First-principles data

r2SCAN+U shifted to the HSE06 gap run on rhombohedral Ni2SrTeO6 in R3 finished: refractive index at 589 nm (across c) = 2.04, refractive index at 589 nm (along c) = 2.01
r2SCAN shifted to the HSE06 gap run on rhombohedral Cd4KP3 in R-3m finished: refractive index at 589 nm (across c) = 4.11, refractive index at 589 nm (along c) = 4.00
r2SCAN+rVV10 shifted to the HSE06 gap run on monoclinic AlInTl2Se4 in C2 finished: refractive index at 589 nm (along b) = 2.75, refractive index at 589 nm (at 9° from a) = 3.07, refractive index at 589 nm (nearly perpendicular to the ab plane) = 3.24
r2SCAN+rVV10 shifted to the HSE06 gap run on MgSb4Te7 in P-3m1 finished: refractive index at 589 nm (across c) = 5.12, refractive index at 589 nm (along c) = 7.24